Simulation summary

Calculations on a neutral molybdenum vacancy (8-fold site) in WMoSTe$_{3}$ [Pm] (24-atom cell, from the pure elements) with rVV10 yield a formation energy of 1.98 eV.

Calculations on cadmium replacing thallium (site 1 of 2) in ScTl$_{2}$SbTe$_{4}$ [P2/m] (1 in 8) with r2SCAN+rVV10 yield a calculated gap between filled and empty levels of 0.000 eV.

With r2SCAN+SOC, we obtain for Zr$_{5}$Sb$_{3}$P [P6$_{3}$/mcm] a density of states within about 0.4 eV of the Fermi level of 0.539 states/eV per atom.

With r2SCAN+D3(BJ)-ATM, we obtain for a (101)-oriented surface of tetragonal triuranium silicide (9.7 Å film) a work function of 3.47 eV.

Calculations on a (11-20)-oriented surface of InAlSe$_{2}$ [R3m] (5.6 Å film) with DFT-HSE06 yield an electron affinity of 3.86 eV.

With DFT (LDA), we obtain for a (11-20)-oriented surface of TiMnSb [P6$_{3}$/mmc] (4.5 Å film) (remark: doubtful: it includes the strain energy of another functional's geometry) a surface energy of 1.12 J/m².

With N12-SX, we obtain for selenium replacing tellurium (site 3 of 4) in CdHg$_{5}$S$_{2}$Te$_{4}$ [P3m1] (1 in 12) a calculated gap between filled and empty levels of 0.000 eV.

Calculations on lithium replacing germanium in Ge$_{2}$N$_{2}$O [Cm] (1 in 12) with DFT-HSE06 yield a lattice constant a of 5.818 Å, a lattice constant b of 9.422 Å, a lattice constant c of 5.177 Å, a mean distance from the doped site to its 4 nearest neighbours of 1.934 Å and a change in volume per atom of 2.127 %.

Calculations on Ca2Mg3Ga [R-3m] with rev-vdW-DF2 (remark: doubtful: it includes the strain energy of another functional's geometry) yield a formation energy of -0.22 eV per atom.

With DFT-r2SCAN, we obtain for Mg$_{5}$Zr$_{2}$Ta$_{2}$ [Immm] a density of states within about 0.4 eV of the Fermi level of 0.623 states/eV per atom, a shear modulus (Hill average) of 43.79 GPa, a Young's modulus (Hill average) of 107.9 GPa, an energy of mixing from Mg5Zr4 and Mg5Ta4 in the I4/mmm structure of 28.93 meV/atom, a Poisson's ratio (Hill average) of 0.232 and a longitudinal speed of sound in a polycrystal of 4.670 km/s.

Calculations on a neutral Pd interstitial in Sc3Pd2Zn3 [P-62m] (24-atom cell) with BEEF-vdW yield a density of states within about 0.4 eV of the Fermi level of 0.699 states/eV per atom.

With PET-OMAD-S (machine-learned potential), we obtain for Sr5Ca2 [C2/c] a volume of 48.5 Å³ per atom.